Simulation summary

| Crystal | System | Theory | Remark | Fermi level position above the InP VBM where the stable charge state changes between +1 and -1 [eV] |
|---|---|---|---|---|
| H interstitial near the interface between Al$_{2}$O$_{3}$ and In-terminated InP(001) | 9.1 Å into the InP from interface 1, the upper cation-terminated (001) face of InP against Al2O3, bonded to 1 P at charge +1, bonded to 1 In at charge -1 | TASK | one site in one model; its depth differs with its charge; the same calculation in HSE06 missed its lab check | 1.10 |